Simulation summary

Within hybrid DFT (HSE06), tin substituting for antimony in BaCuSbSe3 (P-1, No. 2) (sublattice concentration 1/6) (remark: doubtful: it includes the strain energy of another functional's geometry) is found to have a ΔE_sub of 0.10 eV. Within SCAN+rVV10, Mn substituting for Ni in WNiAl2 (Fm-3m) (25% Mn) is found to have a DOS within ~0.4 eV of E_F of 0.691 states/eV per atom, a spin polarization near the Fermi level of -4.74 % and a maximum atom-resolved spin moment of 3.206 μ_B.